First-principles data

| Crystal | Symmetry | Theory | Result |
|---|---|---|---|
| Pd₃Si₂ | P3̄m1 | LDA | density of states within about 0.2 eV of the Fermi level 0.483 states/eV per atom |
| TiAgZnAl | F-43m | OFR2 | density of states within about 0.2 eV of the Fermi level 0.617 states/eV per atom; mean Fermi velocity 3.010 10⁵ m/s |